| formula | space group | system | method | result |
|---|---|---|---|---|
| ordered K0.25Cs0.75I | Cmmm | - | DFT-r2SCAN | Debye temperature (elastic) 100.7 K |
| LaMgAl4 | F-43m | - | DFT-r2SCAN | average volume per atom 20.7 Å³ per atom |
| TaV2C2 | R-3m | - | DFT-r2SCAN | N(E) within ~0.2 eV of E_F 0.496 states/eV per atom |
| BaSrPbF6 | Imm2 | +1% uniaxial strain along [100] | DFT-HSE06 | calculated energy band gap 6.36 eV |